- amorphous Si50K29P21 oxide: r2SCAN+rVV10 (remark: a learned potential made the glass) phonon heat capacity Cv(100 K) in the harmonic approximation 0.327 J/g·K, phonon heat capacity Cv(150 K) in the harmonic approximation 0.460 J/g·K, phonon heat capacity Cv(200 K) in the harmonic approximation 0.567 J/g·K, phonon heat capacity Cv(250 K) in the harmonic approximation 0.655 J/g·K, phonon heat capacity Cv(300 K) in the harmonic approximation 0.729 J/g·K, phonon heat capacity Cv(400 K) in the harmonic approximation 0.841 J/g·K
- amorphous In78Zn22 oxide: r2SCAN+rVV10 (remark: a learned potential made the glass) phonon heat capacity Cv(100 K) in the harmonic approximation 0.176 J/g·K, phonon heat capacity Cv(150 K) in the harmonic approximation 0.252 J/g·K, phonon heat capacity Cv(200 K) in the harmonic approximation 0.309 J/g·K, phonon heat capacity Cv(250 K) in the harmonic approximation 0.350 J/g·K, phonon heat capacity Cv(300 K) in the harmonic approximation 0.379 J/g·K, phonon heat capacity Cv(400 K) in the harmonic approximation 0.414 J/g·K
- amorphous Ge30Sb18Te52: r2SCAN+rVV10 (remark: a learned potential made the glass) phonon heat capacity Cv(500 K) in the harmonic approximation 0.224 J/g·K, phonon heat capacity Cv(600 K) in the harmonic approximation 0.225 J/g·K
- Co82Nb18 glass: DFT-r2SCAN (remark: a learned potential made the glass) phonon heat capacity Cv(100 K) in the harmonic approximation 0.219 J/g·K, phonon heat capacity Cv(150 K) in the harmonic approximation 0.291 J/g·K, phonon heat capacity Cv(200 K) in the harmonic approximation 0.326 J/g·K, phonon heat capacity Cv(250 K) in the harmonic approximation 0.345 J/g·K, phonon heat capacity Cv(300 K) in the harmonic approximation 0.356 J/g·K, phonon heat capacity Cv(400 K) in the harmonic approximation 0.367 J/g·K
- a-Hf25Mg10.4Sr3.1O57.9N3.7: r2SCAN+rVV10 (remark: a learned potential made the glass) phonon heat capacity Cv(500 K) in the harmonic approximation 0.375 J/g·K, phonon heat capacity Cv(600 K) in the harmonic approximation 0.387 J/g·K
- amorphous Ge33Sb26Te30S11: r2SCAN+rVV10 (remark: a learned potential made the glass) phonon heat capacity Cv(100 K) in the harmonic approximation 0.191 J/g·K, phonon heat capacity Cv(150 K) in the harmonic approximation 0.221 J/g·K, phonon heat capacity Cv(200 K) in the harmonic approximation 0.234 J/g·K, phonon heat capacity Cv(250 K) in the harmonic approximation 0.241 J/g·K, phonon heat capacity Cv(300 K) in the harmonic approximation 0.246 J/g·K, phonon heat capacity Cv(400 K) in the harmonic approximation 0.250 J/g·K
- amorphous Zn56Ga29Zr15 oxide: r2SCAN+rVV10 (remark: a learned potential made the glass) phonon heat capacity Cv(100 K) in the harmonic approximation 0.220 J/g·K, phonon heat capacity Cv(150 K) in the harmonic approximation 0.319 J/g·K, phonon heat capacity Cv(200 K) in the harmonic approximation 0.394 J/g·K, phonon heat capacity Cv(250 K) in the harmonic approximation 0.449 J/g·K, phonon heat capacity Cv(300 K) in the harmonic approximation 0.489 J/g·K, phonon heat capacity Cv(400 K) in the harmonic approximation 0.539 J/g·K
- Fe67Hf13Si20 glass: DFT-r2SCAN (remark: a learned potential made the glass) phonon heat capacity Cv(500 K) in the harmonic approximation 0.363 J/g·K, phonon heat capacity Cv(600 K) in the harmonic approximation 0.367 J/g·K
- amorphous Ga9Ge7Te84: r2SCAN+rVV10 (remark: a learned potential made the glass) phonon heat capacity Cv(100 K) in the harmonic approximation 0.173 J/g·K, phonon heat capacity Cv(150 K) in the harmonic approximation 0.191 J/g·K, phonon heat capacity Cv(200 K) in the harmonic approximation 0.199 J/g·K, phonon heat capacity Cv(250 K) in the harmonic approximation 0.203 J/g·K, phonon heat capacity Cv(300 K) in the harmonic approximation 0.205 J/g·K, phonon heat capacity Cv(400 K) in the harmonic approximation 0.207 J/g·K
- amorphous 35.1Al2O3·64.9HfO2: r2SCAN+rVV10 (remark: a learned potential made the glass) phonon heat capacity Cv(500 K) in the harmonic approximation 0.463 J/g·K, phonon heat capacity Cv(600 K) in the harmonic approximation 0.483 J/g·K
- amorphous Si77P23 oxide: r2SCAN+rVV10 (remark: a learned potential made the glass) phonon heat capacity Cv(500 K) in the harmonic approximation 0.964 J/g·K, phonon heat capacity Cv(600 K) in the harmonic approximation 1.03 J/g·K
- amorphous 56.2Al2O3·28.1SiO2·15.6CaO: r2SCAN+rVV10 (remark: a learned potential made the glass) phonon heat capacity Cv(500 K) in the harmonic approximation 0.985 J/g·K, phonon heat capacity Cv(600 K) in the harmonic approximation 1.04 J/g·K
- amorphous 43.9Al2O3·44.6ZrO2·11.5HfO2: r2SCAN+rVV10 (remark: a learned potential made the glass) phonon heat capacity Cv(100 K) in the harmonic approximation 0.177 J/g·K, phonon heat capacity Cv(150 K) in the harmonic approximation 0.295 J/g·K, phonon heat capacity Cv(200 K) in the harmonic approximation 0.396 J/g·K, phonon heat capacity Cv(250 K) in the harmonic approximation 0.476 J/g·K, phonon heat capacity Cv(300 K) in the harmonic approximation 0.538 J/g·K, phonon heat capacity Cv(400 K) in the harmonic approximation 0.619 J/g·K
- amorphous 51ZrO2·35SiO2·14HfO2: r2SCAN+rVV10 (remark: a learned potential made the glass) phonon heat capacity Cv(100 K) in the harmonic approximation 0.178 J/g·K, phonon heat capacity Cv(150 K) in the harmonic approximation 0.276 J/g·K, phonon heat capacity Cv(200 K) in the harmonic approximation 0.354 J/g·K, phonon heat capacity Cv(250 K) in the harmonic approximation 0.414 J/g·K, phonon heat capacity Cv(300 K) in the harmonic approximation 0.461 J/g·K, phonon heat capacity Cv(400 K) in the harmonic approximation 0.525 J/g·K
- Zr62Si38 glass: DFT-r2SCAN (remark: a learned potential made the glass) phonon heat capacity Cv(500 K) in the harmonic approximation 0.358 J/g·K, phonon heat capacity Cv(600 K) in the harmonic approximation 0.362 J/g·K
- amorphous SiO1.43N0.38: r2SCAN+rVV10 (remark: a learned potential made the glass) phonon heat capacity Cv(500 K) in the harmonic approximation 0.967 J/g·K, phonon heat capacity Cv(600 K) in the harmonic approximation 1.03 J/g·K